First-principles data

InGaZnO4 in a low-density amorphous state at 4.75 g/cm³, O atom (bonded to 2 In and 1 Ga; 2.85 Å from the defect) at an O vacancy (charge +2; the missing O was bonded to 1 In and 2 Ga; nearest metals In at 2.0 Å, Ga at 2.7 Å, Ga at 3.0 Å, Ga at 3.2 Å and Ga at 3.7 Å) / r2SCAN meta-GGA (remark: such values missed their lab check; a learned potential made the glass; includes a lasting rearrangement of the glass) / quadrupole coupling C_Q of ¹⁷O 6.38 MHz / field-gradient asymmetry η 0.57